Calculated properties

Calculations on the (210) face of barium chromate(VI) in Pnma, orthorhombic (O-terminated, with O and BaCrO<sub>2</sub> beneath, from the bulk band edges) with HSE06 yield an EA of 4.3 eV.
Calculations on the complex formed by As on the Ga site and a Si-on-Ga substitution in zinc-blende gallium monoarsenide with r2SCAN (remark: the host may rearrange around As_Ga–Si_Ga(-1); at or just beyond a band edge in HSE06) yield a (1+/1-) defect level above the top of the valence band of 1.15 eV.
With r2SCAN+rVV10, we obtain for In<sub>2</sub>Ta<sub>3</sub>Se<sub>6</sub> in P-6m2, hexagonal a cell volume per atom of 23 A^3/atom.
Calculations on Br vacancy in alpha-TiNBr in Pmmn with DD-RSH-CAM (remark: further charges may be stable) yield a (1+/0) defect level above the top of the valence band of 2.18 eV and a (1+/0) defect level below the bottom of the conduction band of 0.01 eV.
With r2SCAN with HSE06 band edges, we obtain for interstitial F in PdF4 in Fdd2 (in equilibrium with the phases into which the crystal would decompose) a defect formation energy at the valence band maximum (q = +1) of 1.41 eV, a defect formation energy at the valence band maximum (q = 0) of 2.42 eV and a defect formation energy at the valence band maximum (q = -1) of 4.78 eV.
Calculations on the neutral Sr vacancy in SrCo<sub>2</sub>As<sub>2</sub> in I4/mmm, tetragonal (Sr-rich) with r2SCAN yield an E<sub>form</sub> of 2.8 eV.
With r2SCAN+U, we obtain for BaCaFe<sub>4</sub>O<sub>8</sub>(0001) in P-31m, trigonal (terminated by half a layer of BaO<sub>2</sub>, with 2 Fe beneath) a Δz of surface Ba (positive away from the slab center) of -0.16 Å.
With HSE06, we obtain for bismuth copper selenium oxide(100) in P4/nmm, tetragonal (BiCuOSe-terminated, with BiCuOSe beneath, from the bulk band edges) an EA of 3.5 eV.
Calculations on CrSeI in Cmcm, orthorhombic with r2SCAN+rVV10 yield a shortest interatomic distance between layers of 4.18 Å.
With r2SCAN, we obtain for the neutral C vacancy in zirconium sulfocarbide MAX phase (C-rich) a ΔE<sub>f</sub> without atomic relaxation of 3.53 eV and a ΔM<sub>net</sub> of 0.0 Bohr magnetons.
With r2SCAN with HSE06 band edges, we obtain for the O vacancy in SrAs<sub>2</sub>O<sub>6</sub> in P-31m, trigonal (growth conditions most conducive to defect formation) a defect formation energy at the valence band maximum (q = +2) of -3.69 eV, a defect formation energy at the valence band maximum (q = +1) of -0.64 eV, a defect formation energy at the valence band maximum (q = 0) of 2.46 eV, a defect formation energy at the valence band maximum (q = -1) of 6.91 eV and a defect formation energy at the valence band maximum (q = -2) of 11.68 eV.
Calculations on the S vacancy in wurtzstannite Cu<sub>2</sub>HgGeS<sub>4</sub> (2a site at (0, 0.34, 0.09)) with r2SCAN with HSE06 band edges yield a (0/1-) defect level above the top of the valence band of 1.01 eV and a (0/1-) defect level below the bottom of the conduction band of 0.18 eV.
Calculations on Pt vacancy in Rb2Pt3S4 in Fmmm (site 8e at 0.25 0.25 0) with HSE06 yield a (2+/0) defect level above the top of the valence band of 0.21 eV, a (2+/0) defect level below the bottom of the conduction band of 2.15 eV, a (0/1-) defect level above the top of the valence band of 0.47 eV, a (0/1-) defect level below the bottom of the conduction band of 1.90 eV, a (1-/2-) defect level above the top of the valence band of 0.98 eV and a (1-/2-) defect level below the bottom of the conduction band of 1.39 eV.
With HSE06, we obtain for interstitial Au in baddeleyite-type hafnium(IV) oxide (remark: further charges may be stable) a 0–0 transition energy for electron capture starting from charge state +2 of 3.61 eV, a relaxation energy for electron capture in charge state +2 of 1.77 eV, an emission maximum assuming radiative electron capture by a center of charge +2 of 1.84 eV and a 300 K emission peak width (FWHM) for capture of a CBM electron by the +2 charge state of 0.84 eV.
Calculations on Cd<sub>2</sub>Mn<sub>3</sub>O<sub>8</sub>(001) in C2/m, monoclinic (O-terminated, with O and 2 Mn beneath, from the bulk band edges) with HSE06 yield an EA of 4.7 eV.
With HSE06, we obtain for Pm on Sr's site in Sr4Cu2O7 in P21/c (site 4e at 0.29 0.22 0.21) (remark: further charges may be stable; 4f levels left out) a (1+/0) defect level above the top of the valence band of 1.61 eV and a (1+/0) defect level below the bottom of the conduction band of 0.57 eV.
With r2SCAN, we obtain for C migration by the interstitial mechanism in Sc2O3 in Ia-3 (bixbyite, charge -2) a three-dimensional migration energy of 1.96 eV.
With r2SCAN, we obtain for Al at infinite dilution in Nb<sub>4</sub>N<sub>5</sub> in I4/m, tetragonal (remark: it replaces Nb; with a chemical potential of -2.73 eV for the replaced atom) a solution energy relative to the elemental solute of -2.11 eV.
With r2SCAN, we obtain for the complex formed by a Ca-on-Al substitution and the O vacancy in α-aluminum(III) oxide in R-3c, rhombohedral a minimum computed energy of the pair at 3.22 Å relative to the pair at its shortest separation (total charge +1) of 1.51 eV, a minimum computed energy of the pair at 3.43 Å relative to the pair at its shortest separation (total charge +1) of 1.55 eV, a minimum computed energy of the pair at 3.56 Å relative to the pair at its shortest separation (total charge +1) of 1.45 eV, a minimum computed energy of the pair at 3.86 Å relative to the pair at its shortest separation (total charge +1) of 1.24 eV, a minimum computed energy of the pair at 4.16 Å relative to the pair at its shortest separation (total charge +1) of 0.63 eV and a minimum computed energy of the pair at 4.33 Å relative to the pair at its shortest separation (total charge +1) of 1.14 eV.
Calculations on a random mixed crystal of Cu<sub>2</sub>ZnSi<sub>0.875</sub>Sn<sub>0.125</sub>S<sub>4</sub> in Pmn2<sub>1</sub>, orthorhombic with r2SCAN yield an E<sub>mix</sub> of 3.6 meV atom⁻¹, an interaction parameter Ω of 0.262 eV per shared site, a ρ of 4.12 g/cm³ and an excess volume relative to Vegard's law of 0.0 %.
Calculations on La on Ca's site next to a vacancy of Ca in CaF2 in Fm-3m with r2SCAN (remark: the host may rearrange around La_Ca–v_Ca(+2); a lower state of La_Ca–v_Ca(+2) may be missing; the host may rearrange around La_Ca–v_Ca(+1)) yield a (2+/1+) defect level above the top of the valence band of -0.30 eV.
With HSE06, we obtain for the (001) surface of MgAu2F8 in P21/c (ending in F over F and Au, from the bulk band edges) an ionization potential of 11.2 eV.
With r2SCAN, we obtain for Pd<sub>2</sub>As(001) in Cmc2<sub>1</sub>, orthorhombic (Pd-terminated, with As beneath and, on the other side, Pd-terminated, with Pd and Pd beneath) an average surface energy of the two slab faces of 1.22 J/m2 and an isotropic part of the mean tensile surface stress of 1.7 N/m.
Calculations on a N-on-Se substitution in AgGa<sub>3</sub>As<sub>2</sub>Se<sub>2</sub> in P-4m2, tetragonal (growth conditions most conducive to defect formation) with r2SCAN with HSE06 band edges yield a formation energy with the Fermi level at midgap of 2.65 eV.